Computed values

| Compound | Symmetry | System | Method | Remark | Result |
|---|---|---|---|---|---|
| monoclinic rubidium tantalate (001) surface | - | - | r2SCAN meta-GGA | - | surface energy 0.38 J m⁻² |
| Bi4GeS7 | P-3m1 | - | r2SCAN+rVV10 | - | G 23 GPa; Young's modulus 58 GPa |
| Rh2Mg5 | P63/mmc | - | r2SCAN meta-GGA | - | computed E_gap 0.00 eV |
| potassium magnesium carbonate (0001) surface | R-3m | - | r2SCAN+rVV10 | - | semilocal electron affinity χ = E_vac − E_C -1.11 eV; ionization energy (IE) calculated with a semilocal XC functional 3.76 eV |
| CaMn3(P2O7)2 | P21/c | - | r2SCAN+U | - | atomic volume 11.9 Å3/atom |
| VMg2O3 | P-3m1 | - | r2SCAN meta-GGA | - | surface V_O formation energy 5.69 eV |
| Mn2ErGe2 (103) surface | I4/mmm | - | r2SCAN+rVV10 | - | surface energy 1.23 J m⁻² |
| HfAl2Ge | I-4m2 | - | r2SCAN+rVV10 | - | D_calc 7.63 g/cc; decomposition energy (negative if stable) 66 meV atom⁻¹; cohesive energy 4.92 eV atom⁻¹; DOS at the Fermi level 0.21 per eV per atom |
| L12 Ga3Sc | - | - | r2SCAN meta-GGA | - | D_calc 6.24 g/cc; cohesive energy 3.65 eV atom⁻¹; DOS at the Fermi level 0.435 per eV per atom |
| orthorhombic magnesium silicon nitride | - | - | a fit to the RPA's screening (on r2SCAN's bands) | - | inverse screening length 1.39 Å⁻¹ |
| MgCa3O (100) surface | Pm-3m | - | r2SCAN meta-GGA | on the Ca2O side of (100), N next to Ca, H to Ca and O | ΔE‡_diss(NH3*, r²SCAN) 0.56 eV; transition-state energy E_TS for dissociative adsorption of NH3 (r²SCAN) -0.057 eV |
| Th2HgPb5 | Pbam | (041) surface | r2SCAN meta-GGA | - | work function Φ 3.71 eV |